formula & space group & case & method & calculated energy band gap [eV] & experimental value \\
\hline
TaN & I41md & - & hybrid DFT (HSE06) & 1.0 & TaN (ε, hexagonal, P-62m): band gap 0 eV (a metal, no gap) \\
dimolybdenum carbide & No. 58 & - & HISS+SOC & 0.0 & Mo2C (hexagonal, L'3 type, P63/mmc): band gap 0 eV (a metal, no gap) \\
SnIn$_5$Ag$_3$Au$_3$Pd$_3$ & No. 146 & - & DFT (PBEsol) & 0.0 & - \\
NiCo$_4$ (100) & No. 12 & 3.5 Å film & PBEsol+DMFT & 0.0 & - \\